{"compound": "α-cristobalite SiO2(101) with 4.9 single silanols per nm²", "system": "reaction Ga-O-H* + SiH(NMe2)3 → Ga-O-SiH(NMe2)2* + HNMe2 (next cycle's ligand exchange; following O-H* + GaMe3 → O-GaMe2* + CH4 and then O-GaMe2* + H2O → O-GaMe(OH)* + CH4 and then O-GaMe(OH)* + H2O → O-Ga(OH)2* + CH4; the grafted Ga is bonded to one O and one OH of the surface), 1.63 nm² cell", "method": "r²SCAN+rVV10", "remark": "this method missed its lab check on barriers; a barrierless path may exist; a higher saddle may lie on the way; a lower path may exist; the starting surface has a lower form", "barrier height ΔE‡ referenced to the adsorbed reactant state [eV]": 0.86, "ΔETS (vs. separated reactants) [eV]": -0.44}